Simulation summary

[GGA-PBEsol] hydroxylated α-cristobalite SiO2(101) (single silanols, 4.9 OH/nm²), band of the bend of OH bonded to Si (mixed with the Si-O stretch of OH bonded to Si; motion of the slab's own bonds; the higher in wavenumber of 2 such; 4 modes per cell) at the reacting site before the step O-SiMe3* + AlCl3 → O-AlCl2* + SiMe3Cl (earlier: SiMe3(NMe2) binds at O-H and loses NMe2 as HNMe2), simulation cell of 1.6 nm² (remark: such values missed their lab check in r2SCAN+rVV10): intensity-weighted mean harmonic frequency = 993 1/cm